| Compound | Theory | BV [V] | Hole impact ionization threshold energy [eV] |
|---|---|---|---|
| 8 µm of 2H-SiC, doped to 3e16 cm⁻³ | VASP (PBE) | 332 | 3.66 |